GGA-PBEsol gives a (001) film of LiYbO₂ (approximately 7 Å thick, with Fe on the outermost Yb sites) (remark: doubtful) an average nearest-neighbour interatomic distance of 2.084 Å, a distance between the outermost atomic planes of 4.739 Å and a substituent–host NN distance in the slab of 1.884 Å.

r²SCAN predicts that the (110) surface plane of La₄YGa₅ (P4/mmm) (5.2 Å slab) has an average nearest-neighbour interatomic distance of 3.162 Å, a slab thickness between the outermost nuclei of 3.244 Å and a smallest interatomic separation of 3.040 Å.

r²SCAN gives the (101) surface plane of FeCo₂Al₃ (P4/mmm) (10.7 Å slab) an average nearest-neighbour interatomic distance of 2.431 Å, a slab thickness between the outermost nuclei of 9.956 Å and a smallest interatomic separation of 2.398 Å.

HSE gives the (100) surface plane of NaLiTe (P4/nmm) (13.4 Å slab) an average nearest-neighbour interatomic distance of 2.837 Å, a slab thickness between the outermost nuclei of 11.16 Å and a smallest interatomic separation of 2.621 Å.